SiH3 adsorbed on the Pt (111) facet was studied in rev-vdW-DF2, where its Bader charge on the adsorbate (net) equals 0.56 e, its work function change upon adsorption at one adsorbate per 1.29 nm² equals -0.12 eV and its ω_max of the adsorbate (harmonic) equals 2128 cm-1.
Within rev-vdW-DF2, CH3O adsorbed on CO-precovered Mo(110) with 12.5 CO per nm² (1.12 nm² cell) is found to have a Bader charge on the adsorbate (net) of -0.47 e, a ΔΦ_ads of -0.03 eV and an ω_max of the adsorbate (harmonic) of 3153 cm-1.
Within rev-vdW-DF2, atomic Si adsorbed on Si-terminated Mo3Si(110) precovered with 8.9 Si per nm² (1.35 nm² cell) is found to have a Bader charge on the adsorbate (net) of 0.30 e, a ΔΦ_ads of -0.21 eV and an ω_max of the adsorbate (harmonic) of 316 cm-1.
Within r2SCAN+rVV10, O3 on alpha-cristobalite SiO2(101) bearing 4.9 surface OCH3 groups per nm² (coverage 0.61 per nm², intact) (remark: at best metastable, as a reacted form is lower in r2SCAN+rVV10) is found to have a Bader charge on the adsorbate (net, positive for electron loss) of -0.08 e and a vacuum energy level shift on adsorption of 0.02 eV.
Within rev-vdW-DF2, CH3 on Al/Sc-terminated Al3Sc(111) with 8.6 preadsorbed Br atoms/nm² (1.16 nm² cell) is found to have a Bader charge on the adsorbate (net) of -0.71 e, a ΔΦ_ads of -0.09 eV and an ω_max of the adsorbate (harmonic) of 3059 cm-1.
Within r2SCAN+rVV10, O3 adsorbed on GaN(10-10) with one OH on each top Ga and one H on each top N (coverage 1.01 per nm², intact) is found to have a Bader charge on the adsorbate (net, positive for electron loss) of -0.10 e and a vacuum energy level shift on adsorption of -0.09 eV.
Within r2SCAN+rVV10, HNMe2 adsorbed on bare anatase TiO2(001) (coverage 0.78 per nm², intact) (remark: the real surface's reconstruction is left out; the surface is metastable, as it has a lower form; a bond of the surface opens) is found to have a Bader charge on the adsorbate (net, positive for electron loss) of 0.14 e and a vacuum energy level shift on adsorption of -0.22 eV.
Within rev-vdW-DF2, H2/PtSi(011) (b < a < c setting, Si-terminated) with 15.8 Si/nm² preadsorbed (1.58 nm² cell) (remark: the search may have missed a lower arrangement of the layer) is found to have a Bader charge on the adsorbate (net) of -0.01 e, a ΔΦ_ads of -0.01 eV and an ω_max of the adsorbate (harmonic) of 4258 cm-1.
Within rev-vdW-DF2, atomic Rh adsorbed on Al/Rh-terminated RhAl(110) precovered with 3.0 I per nm² (1.01 nm² cell) is found to have a Bader charge on the adsorbate (net) of -0.90 e, a ΔΦ_ads of 0.01 eV and an ω_max of the adsorbate (harmonic) of 167 cm-1.
TaI5 adsorbed on Al-terminated Al3Ta(110) precovered with 17.2 Al per nm² (1.4 nm² cell) was studied in rev-vdW-DF2 (remark: the surface itself rearranges), where its Bader charge on the adsorbate (net) equals -1.66 e, its ΔΦ_ads equals 0.63 eV and its ω_max of the adsorbate (harmonic) equals 168 cm-1.
Within rev-vdW-DF2, SiH3 adsorbed on Ru(10-15) precovered with 8.9 O per nm² (1.35 nm² cell) (remark: the layer rearranges into a higher form than its reference, and a lower one may exist; the search may have missed a lower arrangement of the layer) is found to have a Bader charge on the adsorbate (net) of 0.23 e, a ΔΦ_ads of -0.29 eV and an ω_max of the adsorbate (harmonic) of 2157 cm-1.
Within rev-vdW-DF2, H2O on F-precovered Ir(211) (12.8 F/nm²) (1.09 nm² cell) (remark: the layer rearranges into a higher form than its reference, and a lower one may exist) is found to have a Bader charge on the adsorbate (net) of 0.22 e, a ΔΦ_ads of 0.18 eV and an ω_max of the adsorbate (harmonic) of 3152 cm-1.
cyclic C(CH2CH3)CH(O)CHCHCH adsorbed on the Rh(100) surface was studied in rev-vdW-DF2, where its Bader charge on the adsorbate (net) equals -0.57 e, its work function change upon adsorption at one adsorbate per 1.16 nm² equals -0.91 eV and its ω_max of the adsorbate (harmonic) equals 3068 cm-1.
Within r2SCAN+rVV10, SiMeCl3 adsorbed on bare monoclinic ZrO2(-111) (coverage 0.75 per nm², intact) (remark: at best metastable, as a reacted form is lower in r2SCAN+rVV10) is found to have a Bader charge on the adsorbate (net, positive for electron loss) of 0.08 e and a vacuum energy level shift on adsorption of 0.85 eV.
Al(CH3)2 on Al-terminated RuAl(100) with 13.0 F atoms per nm² preadsorbed (1.07 nm² cell) was studied in rev-vdW-DF2 (remark: the surface itself rearranges), where its Bader charge on the adsorbate (net) equals 0.95 e, its ΔΦ_ads equals -0.74 eV and its ω_max of the adsorbate (harmonic) equals 3017 cm-1.
Within rev-vdW-DF2, AlCl3(ads) on (Al,Ni)-terminated NiAl(110) with PF3(ads) already present at 3.2 nm⁻² (0.94 nm² cell) is found to have a Bader charge on the adsorbate (net) of -0.23 e, a ΔΦ_ads of 0.32 eV and an ω_max of the adsorbate (harmonic) of 506 cm-1.